{"formula": "2H-MoS₂", "case": "N–W complex (N_S–W_Mo), 2H polytype, at the measured lattice, charge -1, Cs symmetry, local vibrational mode: the 3rd highest of 4", "xc": "r2SCAN meta-GGA", "ν_harm [1/cm]": 548, "harmonic frequency ω with nitrogen-15 substituted for the defect's nitrogen-14 atom [1/cm]": 531}
{"formula": "zinc-blende GaAs", "case": "Cr replacing Ga (Cr_Ga), neutral charge state, spin magnetic moment 3 μ_B", "xc": "r2SCAN meta-GGA", "remark": "rough, as its electronic state depends on the k-points", "on-site force constant of Cr along the softest direction [eV/Å²]": 9.5, "middle eigenvalue of the on-site force-constant matrix of Cr [eV/Å²]": 9.5, "on-site force constant of Cr along the stiffest direction [eV/Å²]": 11.0}
{"formula": "rearranged form of amorphous SiO2 with free OH, then modified (added HF: 5.5 per nm²)", "case": "recoil ejection of OSiF2(OH) from the surface, kick along the outward normal to the group OSiF2(OH) as a whole, which has 1 O-Si bond to the surface and whose O lies 2.54 Å below the highest atom, 1.45 nm² cell at 0 K", "xc": "r²SCAN+rVV10 on r²SCAN geometries", "remark": "not checked against measurements; a learned potential made the glass", "neutral OSiF₂(OH) removal energy at frozen geometry [eV]": 7.84}
{"formula": "beta-Ga2O3", "sg": "C2/m", "case": "Be on Ga's site next to interstitial Li, charge +1, spin 1/2, on the Ga site with 4 O at a mean 1.84 Å, about Cs symmetry, nucleus: Ga with 5 O at 1.82 to 1.99 Å and 1 Li at 2.36 Å, 2.35 Å from the atom with the most spin", "xc": "HSE06 hybrid DFT", "e²qQ/h for ⁶⁹Ga [MHz]": 5.82, "quadrupolar asymmetry parameter η_Q": 0.28, "net spin within the atom's Voronoi cell [electrons]": -0.001, "net s-electron spin within the atom's projector augmented-wave sphere [electrons]": -0.005, "p-orbital spin population in the atom's PAW sphere [electrons]": -0.005, "d-orbital spin population in the atom's PAW sphere [electrons]": 0.007}
{"formula": "flat-constrained layered hexagonal GaN with 4.17% As substitution on the anion sublattice", "case": "fully relaxed Ga₄₈N₄₆As₂ supercell", "xc": "DFT (PBEsol)", "remark": "not checked against measurements", "a-axis lattice parameter [Å]": 3.330, "c lattice parameter [Å]": 4.862}
{"formula": "monoclinic ZrO2", "sg": "P21/c", "case": "Al on Zr's site next to Cl on O's site, charge -1, spin 1/2, on the O site with 3 Zr at a mean 2.09 Å, about C1 symmetry, nucleus: Zr with 7 O at 2.05 to 2.30 Å, 3.29 Å from the atom with the most spin", "xc": "DD-PBE0 on HSE06 geometries", "remark": "not checked against measurements", "quadrupolar coupling constant of ⁹¹Zr [MHz]": -21.9}
{"formula": "surface-hydroxylated anatase TiO₂(001) (4.7 OH_t/nm²)", "case": "N atom (in C4H13N2OTi; bonded to 2 C and Ti; one of 2 alike) of the adsorbed product of the step O-Ti(NMe2)3* + OH → O-Ti(NMe2)2(OH)* + NMe2 (earlier: Ti(NMe2)4 binds at O-H and loses NMe2 as HNMe2), surface concentration Γ = 0.78 nm⁻²", "xc": "r²SCAN on r²SCAN+rVV10 geometries", "remark": "the real surface's full reconstruction is left out; the product may have lower forms", "N Bader charge (ground state) [e]": -1.25, "QTAIM charge of N in the presence of the core hole, including the hole's charge [e]": -1.18, "adsorbate's uptake of Bader electrons in response to core ionisation (overstates the charge transfer)": 0.15, "difference between the highest and lowest initial-state N 1s shifts of like atoms [eV]": 0.10}
{"formula": "an extra Co atom in amorphous As2Se3", "case": "charge 0, mean over cells' lowest sites", "xc": "r2SCAN meta-GGA", "remark": "this method missed its lab check; a learned potential made the glass; the guest binds to a flaw of the glass in some cells", "nearest-neighbour distance from Co [Å]": 2.32}